First-principles data

wurtzite Al0.67Sc0.33N with Be on 8.33% of the cation sites and O on 8.33% of the anion sites, stress-free, one quasi-random Al28Sc16Be4N44O4 cell by r²SCAN+rVV10 → mean Bader charge of Al 2.50 e, mean Bader charge of Sc 1.90 e, mean Bader charge of Be 1.73 e, mean Bader charge of N -2.30 e, mean Bader charge of O -1.55 e
w-Al0.75Sc0.25N:B with B at 4.17% of cation sites, relaxed lattice parameters and positions (zero stress), one Al34Sc12B2N48 SQS, no configurational averaging by r²SCAN+rVV10 → mean Bader charge of Al 2.49 e, mean Bader charge of Sc 1.88 e, mean Bader charge of B 2.16 e, mean Bader charge of N -2.33 e